Task: estimate the DFT (PBEsol) result for AlPd₃ (Pm3̄m).
Answer: density of electronic states g(E) within roughly 0.2 eV on either side of the Fermi level 0.798 states/eV per atom, mean Fermi speed 3.583 10⁵ m/s, Voigt–Reuss–Hill shear modulus 63.68 GPa, VRH Young's modulus 172.0 GPa, C11 237.1 GPa and C12 168.7 GPa

Task: estimate the DFT (PBEsol) result for Al₂Y₆CN (P4/mmm).
Answer: density of electronic states g(E) within roughly 0.2 eV on either side of the Fermi level 0.313 states/eV per atom